Computed values

interstitially incorporated Ag in amorphous LaAlO3, charge +1, mean over cells' lowest sites
functional: DFT (r2SCAN)
remark: a learned potential made the glass
Ag Bader charge: 0.55 e
total spin magnetic moment: 0.0 μ_B

NbC (Fm-3m), vacancy-mediated silver diffusion, on Nb's site, paired with a vacancy of Nb
functional: DFT (r2SCAN)
net Bader charge of the Ag atom in the transition state: -0.09 e
local magnetic moment on Ag in the transition state: 0 μ_B
transition-state relaxation volume: 5.7 Å^3
minimum Ag-C distance at the transition state: 2.39 Å
minimum Ag-Nb distance at the transition state: 2.79 Å

MoP (P-6m2), vacancy-mediated silver diffusion, on P's site, paired with a vacancy of P
functional: DFT (r2SCAN)
net Bader charge of the Ag atom in the transition state: -0.45 e
local magnetic moment on Ag in the transition state: 0 μ_B
transition-state relaxation volume: 3.8 Å^3
minimum Ag-Mo distance at the transition state: 2.59 Å
minimum Ag-P distance at the transition state: 3.12 Å